Task: estimate the ωB97M-V//ωB97X-D3(BJ) result for the gas-phase ion-pair formation e⁻ + OCH2CF3 → CF3CH2⁺ (rearranged) + O⁻ + e⁻ (parent molecule: 2,2,2-trifluoroethoxyl radical) (remark: not checked against measurements).
Answer: thermochemical onset at 0 K 11.35 eV

Task: estimate the LDA result for layered hexagonal (held flat) GaN with compensating vacancies on 4.17% of the cation sites and compensating vacancies on 4.17% of the N sites (Ga46N46 cell at its equilibrium lattice parameters) (remark: not checked against measurements).
Answer: energy relative to the wurtzite phase 365.3 meV per formula unit

Q: What does r2SCAN give for an O vacancy (charge +1; the missing O was bonded to 3 Ga; nearest metals Ga at 1.8 Å, Ga at 2.4 Å, Ga at 2.8 Å, Ga at 2.9 Å and Ga at 3.1 Å) in amorphous mixed oxide of indium, gallium and zinc in the atomic proportions 1:4:1 (remark: not checked against measurements; a learned potential made the glass; this form is never the stable one in HSE06)?
A: The rms width of the whole ESR spectrum from In, Ga and H hyperfine coupling is 121.9 mT, the second-moment width √M2 of the full In, Ga and H ESR hyperfine envelope omitting the nucleus with the largest share of M2 is 9.1 mT and the participation ratio (PR) of the spin density as a fraction of a roughly 170-atom cell is 0.023.

Q: What does transition-state theory on r2SCAN+rVV10 give for the reaction SiH2(g) + Cl* → SiH2Cl* (insertion in a surface bond) at a surface Ge atom next to Si on Cl-covered Si(001)-2×1 (2.36 nm² cell) (remark: not checked against measurements; a higher saddle may lie on the way; a lower path may exist)?
A: The log10 k (s⁻¹) for barrier crossing from the adsorbed state, 400 °C is 4.6, the log10 k (s⁻¹) for barrier crossing from the adsorbed state, 600 °C is 6.5, the log10 k (s⁻¹) for barrier crossing from the adsorbed state, 800 °C is 7.7 and the log10 k (s⁻¹) for barrier crossing from the adsorbed state, 1000 °C is 8.5.

Q: What does DD-PBE0 + transition-state theory with r2SCAN prefactors give for V_O in low-density a-InGaZnO4 (5.53 g/cm³) (168-atom supercell, sample 2) (remark: a learned potential made the glass; not checked against measurements)?
A: The lg(D / cm² s⁻¹) at 100 °C for q = +2 is -22.9, the lg(D / cm² s⁻¹) at 200 °C for q = +2 is -18.2, the lg(D / cm² s⁻¹) at 300 °C for q = +2 is -15.3 and the lg(D / cm² s⁻¹) at 400 °C for q = +2 is -13.3.

Task: estimate the PBE0-D3(BJ)//ωB97X-D3(BJ) result for the gas-phase dissociative ionization e⁻ + TeCl(OiPr) → Te(OiPr) + Cl⁺ + 2 e⁻ (remark: not checked against measurements).
Answer: thermochemical onset at 0 K 15.73 eV

Task: estimate the LDA result for wurtzite AlN doped with 8.33% Gd on the cation sites ((0001) film, εxx = εyy = -3%, single SQS cell (Al44Gd4N48), lowest unconstrained switching pathway found, 48 f.u. switched) (remark: not checked against measurements).
Answer: polarization switching barrier 77.7 meV per formula unit

Task: estimate the PBEsol on r2SCAN+rVV10 geometries result for a vacancy of N at the 180° domain wall on (10-10) in wurtzite AlN (the zigzag inversion boundary IDB*, at +2% biaxial strain across the polar axis, charge +1, one defect per 93 Å² of wall) (remark: not checked against measurements; uncorrected for its images' field, which can attract the wall).
Answer: defect–wall interaction energy, with attraction counted as positive 0.168 eV and abs(ΔE) between the two domains 0.000 eV

Q: What does HSE06 on r2SCAN+rVV10 geometries give for Pca2₁ ZrO2 with 3.12% Ba on cation sites, compensated by vacancies on 1.56% of O sites ((001) film, εxx = εyy = +2%, single SQS cell (Zr31BaO63), lowest unconstrained switching pathway found, 32 f.u. switched)?
A: The computed VBM–CBM gap (at the transition state) is 5.11 eV.

Task: estimate the ωB97M-V/SMD//B3LYP-D4 result for the cleavage of the Si–H bond in Si(OH)2F-H by aqueous HF (3 additional explicit H₂O, etchant at 1 mol L⁻¹, associative reaction path) (remark: this method missed its lab check).
Answer: ΔE_elec of the reactant complex vs. separated reactants -35.3 kJ/mol, electronic energy of TS1 (Si–F bond formation and 2 H transfers) relative to the separated reactants -17.5 kJ/mol, electronic energy change on forming the intermediate adduct from the isolated reactants -50.1 kJ/mol, Eel(TS2, Si–H breaking and H transfer) − Eel(separated reactants) 14.6 kJ/mol and electronic energy ΔE of the product complex referenced to the free reactants -117.1 kJ/mol

Task: estimate the PBE0-D3(BJ)//ωB97X-D3(BJ) result for the gas-phase dissociative electron attachment e⁻ + ZrCp(OH) → Zr(OH)⁻ + Cp (remark: not checked against measurements).
Answer: thermochemical onset at 0 K 4.10 eV

Q: What does r2SCAN give for CoSi2 in Fm-3m (fluorite-type structure, under a constant hydrostatic pressure of 4 GPa, in tension along [100], other stresses relaxed, stress and strain counted from the hydrostatic state) (remark: run without spin, though a magnetic state lies lower at the highest stress; past the first instability in r2SCAN)?
A: The volume change at 45% tensile strain is 18.7 %, the volume change at 47.5% tensile strain is 20.2 %, the volume change at 50% tensile strain is 21.7 %, the volume change at 52.5% tensile strain is 23.2 %, the volume change at 55% tensile strain is 24.8 % and the volume change at 57.5% tensile strain is 26.4 %.

Task: estimate the HSE06 on r2SCAN geometries result for a Ga atom (bonded to 4 O and 1 H; to 5 O without the defect; 2.02 Å from the defect) at an O vacancy holding one H (charge -1; as H on metal; the missing O was bonded to 1 In, 1 Ga and 2 Zn; nearest metals In at 1.7 Å, In at 2.1 Å, Zn at 2.2 Å, Ga at 2.7 Å and Zn at 3.2 Å) in amorphous mixed oxide of indium, gallium and zinc in the atomic proportions 1:1:2 (remark: such values missed their lab check; a learned potential made the glass; metals trap two of the electrons, and in HSE06 such forms are almost never as stable as charge +1; includes a lasting rearrangement of the glass).
Answer: ⁷¹Ga C_Q -30.1 MHz

Task: estimate the PBEsol on HSE06 geometries result for a B atom occupying a Si lattice site in alpha-quartz silica in P3221 (charge +1, spin 1, about C2 symmetry, nucleus: Si with 4 O at 1.59 to 1.69 Å, 1.69 Å from the atom with the most spin, mean of 2 alike) (remark: a lower, rearranged state exists; HSE06, which gave the structure, may spread the hole too far).
Answer: atomic spin population (Voronoi partitioning) -0.005 electrons

Q: What does r2SCAN+rVV10 give for a ferroelectric Pca2_1 Hf0.5Zr0.5O2(111) film sandwiched between Ru(0001) electrodes under short-circuit conditions (6 cation planes thick, ordered alloy, hcp Ru strained to fit the film, abrupt single-domain model, polarization counted from cubic fluorite, with 1/2 O removed for each outermost cation at its top interface, polarized toward the top interface) (remark: not checked against measurements; includes any change in the interface's reconstruction)?
A: The O extraction energy from the stoichiometric interface (μO from O2 at 0 K, no correction applied) is 3.86 eV per O removed.

Task: estimate the r2SCAN-D4//ωB97X-D3(BJ) result for the gas-phase dissociation Fe(CO)3(NCMe) → Fe(CO)2(NCMe) + CO (NCMe: acetonitrile) (remark: not checked against measurements; a ground state's spin is unsure).
Answer: ΔE_diss(0 K) 1.71 eV